First-principles data

When a Sb-for-Te substitution (Sb(Te)) (site 3 of 5) in a sheet of In2Ga4Te5Se (1 of 15 replaced) is calculated with hybrid DFT (HSE06), the calculated widest gap near the Fermi level is 1.640 eV, the net spin moment of the cell is 1 μB and the largest spin moment on one atom is 0.278 μB.